Computed values

* the reaction RhCl(CO)2* + Si* → Rh(CO)2* + SiCl* on Rh(100): RPBE//rev-vdW-DF2 (remark: a lower path, on which other bonds change too, may exist) activation energy E_a (reference: reactants adsorbed separately) 0.64 eV